r2SCAN+U run on F6Mg2Mn [P4_2/mnm] finished: elastic constant C11 = 130 GPa, elastic constant C12 = 94.0 GPa, elastic constant C13 = 69.8 GPa, elastic constant C33 = 192 GPa, elastic constant C44 = 43.1 GPa, elastic constant C66 = 90.4 GPa
r2SCAN+rVV10 run on BaLa4Te5 [C2/m] finished: elastic constant C11 = 74.2 GPa, elastic constant C12 = 53.8 GPa, elastic constant C13 = 34.4 GPa, elastic constant C22 = 87.1 GPa, elastic constant C23 = 20.9 GPa, elastic constant C33 = 103 GPa
DFT-r2SCAN run on AgIn3PdPtY3 [P-6] finished: elastic constant C11 = 150 GPa, elastic constant C12 = 56.2 GPa, elastic constant C13 = 77.2 GPa, elastic constant C33 = 109 GPa, elastic constant C44 = 53.7 GPa
DFT-r2SCAN run on P2RhSi3 [P1] finished: elastic constant C44 = 80.0 GPa, elastic constant C55 = 112 GPa, elastic constant C66 = 111 GPa, elastic constant C14 = 5.4 GPa, elastic constant C15 = 5.5 GPa, elastic constant C16 = -20.2 GPa
DFT-r2SCAN run on Lu2O11Ti4 [C2/c] finished: elastic constant C11 = 224 GPa, elastic constant C12 = 140 GPa, elastic constant C13 = 120 GPa, elastic constant C22 = 310 GPa, elastic constant C23 = 121 GPa, elastic constant C33 = 245 GPa
r2SCAN+rVV10 run on AgGa5Se8 [P-42m] finished: elastic constant C11 = 68.4 GPa, elastic constant C12 = 45.0 GPa, elastic constant C13 = 28.4 GPa, elastic constant C33 = 52.6 GPa, elastic constant C44 = 19.6 GPa, elastic constant C66 = 42.8 GPa
DFT-r2SCAN run on CoSb2Sc6 [P-62m] finished: elastic constant C11 = 140 GPa, elastic constant C12 = 54.8 GPa, elastic constant C13 = 50.6 GPa, elastic constant C33 = 114 GPa, elastic constant C44 = 57.1 GPa
r2SCAN+rVV10 run on C10H11NO4 [P-1] finished: elastic constant C45 = -9.2 GPa, elastic constant C46 = 6.4 GPa, elastic constant C56 = -4.4 GPa
DFT-r2SCAN run on Ca2ZnAsN [P21/m] finished: elastic constant C44 = 36.8 GPa, elastic constant C55 = 34.0 GPa, elastic constant C66 = 49.4 GPa, elastic constant C15 = 6.9 GPa, elastic constant C25 = 4.8 GPa, elastic constant C35 = 7.0 GPa
DFT-r2SCAN run on Rh4Ru [I4/m] finished: elastic constant C16 = -37.3 GPa
r2SCAN+U+rVV10 run on MgO20V8 [Pm] finished: elastic constant C46 = -0.9 GPa
DFT-r2SCAN run on Au8Zn [Immm] finished: elastic constant C11 = 161 GPa, elastic constant C12 = 145 GPa, elastic constant C13 = 147 GPa, elastic constant C22 = 173 GPa, elastic constant C23 = 135 GPa, elastic constant C33 = 167 GPa